Compound & Case & Method & Remark & Result \\
\hline
Al(N(CH$_{3}$)$_{2}$)3* → Al(N(CH$_{3}$)$_{2}$)2* + N(CH$_{3}$)$_{2}$* step on RuAl(100), Al-terminated, with a preadsorbed F layer of 11.2 atoms nm⁻² & lateral cell area: 1.61 nm² & optB88-vdW//rev-vdW-DF2 & the same calculation in rev-vdW-DF2 missed its lab check on clean surfaces' barriers; the barrier may be too high, as the path starts above the reactants' lowest state; the layer rearranges into a higher form than its reference, and a lower one may exist; the search may have missed a lower arrangement of the layer; any barrier to entering the layer is left out & transition-state level on the energy profile, with the gas-phase reactant as zero -2.22 eV \\
bare α-quartz SiO2(0001), closed by siloxane bridges & reaction SiH(NMe2)3 → SiH(NMe2)2* + NMe2* (dissociative adsorption), 1.44 nm² cell & r2SCAN+rVV10 & this method missed its lab check on barriers; another bond may react more easily; may be largely strain & reverse barrier 0.15 eV \\